Crystal; Case; Method; Remark; Result
Cu2O(100) (native Cu oxide model, 5.6 bridging OH/nm²) vs. a-SiO2 (4.1 OH/nm²); "initial uptake of tricarbonyl(trimethylenemethane)ruthenium after the inhibitor butanethiol (100 Pa; a layer with a one-molecule gap in each cell wherever it stays), 10 Pa precursor partial pressure"; transition-state theory on rev-vdW-DF2//r2SCAN+rVV10 (no better than guessing on published processes); "this method missed its lab check on sticking probabilities; first steps on ideal surfaces, not a film's selectivity; one patch of a glass that a learned potential made; the reference surface relaxed to a lower form; the slab has a lower form; this approach missed its lab check on selectivity; uptake on oxidised Cu may be too low"; decades of uptake selectivity, oxidised Cu over SiO2, at 150 °C -40.4
surface reaction NH3_ads → NH2_ads + H_ads on Mo(110) with 2.9 × 10¹⁴ cm⁻² of preadsorbed (CH3)3CN; surface cell area 1.75 nm²; rev-vdW-DF2; -; "r(N···H) of the scissile bond in the transition structure 1.33 Å; transition-state imaginary-mode wavenumber with immobile slab atoms, sign dropped 1273 cm⁻¹; net adsorbate charge at the transition state from Bader analysis -0.32 e; ΔZPE‡ (forward) -0.18 eV"
InGaZnO4 (R3m) with W on 25% of the In sites (3.1×10²¹ cm⁻³); crystal with Ga and Zn in separate layers, periodic array of neutral dopants, at the undoped r2SCAN lattice, no spin-orbit coupling; TASK on r2SCAN geometries; "not checked against measurements; dopant states pin the Fermi level, so the carrier count is an estimate"; "E_F − E_C (rigid-band approximation, undoped host at the same electron concentration) 0.358 eV; rigid-band DOS at E_F of the host at the same n-type carrier concentration 7e+20 per eV per cm³"
one He atom on free-standing monolayer 1H-WS2 with one S vacancy in the upper face; in its physisorption well on the upper side; r2SCAN+rVV10; -; "height above the sheet's mid-plane 3.97 Å; lateral distance from the defect center 0.08 Å; partial charge on He (Bader) -0.01 e; nearest-neighbor distance from guest He to sheet W 4.29 Å; nearest-neighbor distance from guest He to sheet S 3.81 Å; displacement of the most displaced sheet atom 0.00 Å"